Simulation summary

LAK on r2SCAN geometries gives a Zn atom (bonded to 4 O; 2.11 Å from the defect) at an O vacancy (charge +2; the missing O was bonded to 2 In and 1 Zn; nearest metals Zn at 2.1 Å, In at 2.2 Å, In at 2.3 Å, In at 3.3 Å and Zn at 3.5 Å) in amorphous multicomponent oxide with In, Ga and Zn cations in a mole ratio of 2:1:3 (remark: such values missed their lab check; a learned potential made the glass) a ⁶⁷Zn quadrupolar coupling constant C_Q of 43.3 MHz.